formula & symmetry & system & theory & remark & result \\
\hline
SnHf3O8 & #71 & - & MACE-MPA-0 (machine-learned potential) & - & formation energy from the elements -3.22 eV/atom \\
HfSi2O6 & #5 & -0.8% biaxial strain in the (001) plane & HSE06@PBE & - & calculated bandgap energy 6.77 eV \\
TaNbTi2Si4 & Pmmm & at 2.5 GPa & r²SCAN & - & cell volume per atom 14.9 Å^3/atom \\
InAl6N5As2 & #44 & - & optB88-vdW & doubtful: it includes the strain energy of another functional's geometry & formation energy from the elements -1.00 eV/atom \\
Hf3TiAl2C2 & P-3m1 & +0.75% biaxial strain in the (0001) plane & PBEsol & - & N(E) within ~0.4 eV of EF 0.341 states/eV per atom; strain energy per atom 1.808 meV atom⁻¹; mean in-plane stress σ∥ (positive = tensile) 2.495 GPa \\
SrAl2ZrO6 & #155 & on the lattice of BaAl2ZrO6 & B3LYP & - & calculated bandgap energy 5.29 eV \\
TiNiCu2Al8 & #89 & - & RPBE & - & calculated bandgap energy 0.00 eV \\
Li2HfMoO6 & #146 & - & PET-OMAD-S (machine-learned potential) & - & lowest ω_opt(Γ) (< 0 if imaginary) 142.6 cm-1 \\
orthorhombic Cu2GeSe3 & - & +1% biaxial strain in the (001) plane & PBEsol & - & N(E) within ~0.2 eV of EF 0.162 states/eV per atom; strain energy per atom 0.754 meV atom⁻¹ \\
TaNb2C3 & #71 & -1% biaxial strain in the (001) plane & LDA & - & lowest ω_opt(Γ) (< 0 if imaginary) 143.6 cm-1 \\
MgGeN2 & P3m1 & +3% biaxial strain in the (0001) plane, other dimensions held & PET-OMAD-S (machine-learned potential) & - & strain energy per atom 21.07 meV atom⁻¹; mean in-plane stress σ∥ (positive = tensile) 8.731 GPa \\
Pd2Ni2SiGe3 & #6 & - & AM05 & - & N(E) within ~0.2 eV of EF 0.360 states/eV per atom \\